{"formula": "F-substituted OH/Si(111) (one OH atop each outermost Si, 5.2 OH per nm² replaced)", "case": "reaction OH(surface) + HF(g) → F(surface) + H2O(g), cell area 1.15 nm²", "xc": "RPBE//r2SCAN+rVV10", "remark": "r2SCAN+rVV10 missed its lab check on metals", "mean reaction energy (from zero up to this coverage) [eV]": -0.37, "mean reaction energy (from 2.6 per nm² up to this coverage) [eV]": -0.36}
{"formula": "Ga-Zn-O in the amorphous phase (Ga:Zn at. ratio 5:1)", "case": "Ga atom (bonded to 4 O; 2.91 Å from the defect) at interstitial H (charge -1; as H on metal; nearest metals Zn at 1.7 Å, Ga at 1.7 Å, Zn at 2.5 Å, Ga at 2.9 Å and Ga at 3.1 Å)", "xc": "r2SCAN", "remark": "not checked against measurements; a learned potential made the glass; usually not the lowest form at this charge; without the cell's charged background, about 0.2 eV higher per unit of positive charge; with the core hole its sign may differ", "initial-state Ga 1s binding-energy shift (relative to its element's mean in the defect-free film) [eV]": -0.17, "initial-state Ga 1s binding-energy shift (relative to the same atom without the defect) [eV]": -0.23}
{"formula": "disilicon dinitride oxide", "sg": "Cmc21", "case": "C_N–N_O complex, in the q = +2 charge state", "xc": "r2SCAN", "remark": "such values missed their lab check", "initial-state N 1s binding-energy shift from the perfect crystal (one atom 0.7 Å from the defect's centre) [eV]": 4.00, "initial-state N 1s binding-energy shift from the perfect crystal (one atom 2.7 Å from the defect's centre) [eV]": 1.31, "initial-state N 1s binding-energy shift from the perfect crystal (one atom 2.8 Å from the defect's centre) [eV]": 1.11, "initial-state O 1s binding-energy shift from the perfect crystal (one atom 2.8 Å from the defect's centre) [eV]": 1.17, "initial-state N 1s binding-energy shift from the perfect crystal (one atom 3.0 Å from the defect's centre) [eV]": 1.75, "initial-state N 1s binding-energy shift from the perfect crystal (one atom 3.3 Å from the defect's centre) [eV]": 1.42}
{"formula": "a 6-atom Ag cluster on α-cristobalite SiO2(101) with 2.4 OSiMe3 and 2.4 OH per nm²", "case": "lowest form found, unreacted with the surface", "xc": "PBEsol", "remark": "the same calculation in r2SCAN+rVV10 missed its lab check; an atom lies within the surface; may include a change of the surface itself; includes the cost of raising sunken adatoms to the surface; a lower flat form between the capping groups may have been missed; a cluster changed between flat and heaped in this method; the flat form isn't level", "binding energy per atom against isolated adatoms (positive if bound) [eV]": 1.52, "energy to detach one atom as an isolated adatom [eV]": 2.29}
{"formula": "Al2Sc", "sg": "Fd-3m", "case": "free-standing 0.36 nm thick (110) film, 3 atomic layers, both faces Al-terminated", "xc": "r2SCAN", "remark": "magnetic here, unlike the bulk, perhaps spuriously", "relaxed interlayer spacing (layers 1 and 2 from the top) [Å]": 1.291, "relaxed interlayer spacing (layers 2 and 3 from the top) [Å]": 1.291}
{"formula": "a bilayer of GaSe-type GaInSe2 (Se-In-Ga-Se from the bottom) on SnSe2 in AbC AccA stacking", "case": "sites lettered from the bottom, anions in capitals, strained to a common lattice", "xc": "HSE06 on r2SCAN+rVV10 geometries", "remark": "not checked against measurements", "calculated band gap [eV]": 1.4}
{"formula": "ordered Hf0.5Zr0.5O2", "sg": "Pc", "case": "F_O–Ti_Hf complex, polar orthorhombic phase, Hf and Zr in alternate (001) planes, charge 0, spin 1/2, on the O site with 2 Hf and 1 Zr at a mean 2.11 Å, about C1 symmetry, nucleus: O with 1 Ti at 2.08 Å, 2 Zr at 2.12 to 2.24 Å and 1 Hf at 2.22 Å, 2.08 Å from the atom with the most spin", "xc": "PBEsol on HSE06 geometries", "isotropic ¹⁷O hyperfine coupling a [MHz]": 2.47, "axial ¹⁷O hyperfine coupling b (A∥ = a + 2b) [MHz]": -1.49, "quadrupole coupling eQVzz/h of ¹⁷O [MHz]": -1.12, "net spin on the atom (in its Voronoi cell) [electrons]": 0.004}
{"formula": "α-aluminum(III) oxide", "sg": "R-3c", "case": "La_Al–Si_Al complex, charge 0, spin 1/2, about C1 symmetry, nucleus: Si with 3 O at 1.69 to 1.72 Å, part of the defect and with the most spin", "xc": "HSE06", "remark": "this charge is never the stable one", "net spin on the atom (in its Voronoi cell) [electrons]": 0.503, "net s spin on the atom (in its PAW sphere) [electrons]": 0.220, "net p spin on the atom (in its PAW sphere) [electrons]": 0.145, "net d spin on the atom (in its PAW sphere) [electrons]": 0.008}